{"formula": "calcium zirconium hexafluoride", "sg": "Cmme", "xc": "DFT (r2SCAN)", "density ρ [g/cm³]": 3.98, "energy above the convex hull of competing phases [meV atom⁻¹]": 13, "atomization energy per atom [eV atom⁻¹]": 5.76}
{"formula": "EuGeLi2S4", "sg": "I-42m", "xc": "DFT (r2SCAN)", "remark": "the magnetic order is undecided", "magnetization M [μ_B/atom]": 0.00}
{"formula": "Ni3InN", "sg": "Pm-3m", "xc": "DFT (PBEsol)", "Allen–Dynes logarithmic average frequency [meV]": 17.0, "λ × mean-squared phonon energy [meV²]": 163}
{"formula": "PdSe2Te3", "sg": "P-3m1", "case": "wavelength: 633, thickness: 10", "xc": "r²SCAN, for the best-conducting or the mean polarisation", "remark": "above a zero of ε1 at 5.86 eV that is too damped to count", "lowest plasmon excitation energy (polarization-averaged or polarized along the best-conducting direction) [eV]": 20.05}
{"formula": "LuScIr", "sg": "Pnma", "xc": "DFT (r2SCAN)", "spin polarization of the current (negative for minority spin) [%]": 0.0, "smallest principal value of the plasma frequency tensor [eV]": 2.07, "plasma frequency maximized over polarization directions [eV]": 2.30, "bulk resistivity times mean free path, ρ0λ [10⁻¹⁶ Ω m²]": 23.2, "(ρλ)_min (best transport axis) [10⁻¹⁶ Ω m²]": 21.5, "ρλ along the worst axis [10⁻¹⁶ Ω m²]": 25.8}
{"formula": "Br2ILi", "sg": "P42/m", "xc": "hybrid DFT (HSE06)", "theoretical direct gap Eg^dir [eV]": 2.80}
{"formula": "barium monosulfide", "sg": "P63/mmc", "observed": "BaS (NaCl type, Fm-3m): smallest direct gap = 3.94 eV (single crystal, 2 K, direct gap at X point)", "xc": "hybrid DFT (HSE06)", "theoretical direct gap Eg^dir [eV]": 3.22}
{"formula": "tetragonal LaVO4", "sg": "I41/amd", "xc": "DFT (r2SCAN)", "density ρ [g/cm³]": 4.62, "atomization energy per atom [eV atom⁻¹]": 6.61}
{"formula": "O6SmTaTi", "sg": "Pna21", "xc": "DFT (r2SCAN)", "remark": "4f moments left out", "magnetization M [μ_B/atom]": 0.00}
{"formula": "BeSiZr", "sg": "I41md", "observed": "BeSiZr (filled NiAs type, P63/mmc): density = 4.95 g/cm³ (X-ray diffraction)", "xc": "DFT (r2SCAN)", "density ρ [g/cm³]": 4.87, "energy above the convex hull of competing phases [meV atom⁻¹]": -103, "atomization energy per atom [eV atom⁻¹]": 5.50, "total DOS at the Fermi energy [per eV per atom]": 0.06}
{"formula": "AgO2Rb3", "sg": "Ibam", "xc": "DFT (r2SCAN)", "enthalpy of formation [eV atom⁻¹]": -0.96}
{"formula": "Ge2Li3MgPd2", "sg": "P3m1", "xc": "r²SCAN, from the optical spectrum", "plasma frequency of the conduction electrons [eV]": 5.09}